Calculated properties

Compound	Symmetry	System	Theory	Result
CaEr6Rh2Po2	Imm2, no. 44	element: F	DFT-r2SCAN	abs(ΔV) per F atom added 2.5 Å³
TiW4	I4/mmm, no. 139	-	DFT-PBE	magnetization M 0.0 μ_B/atom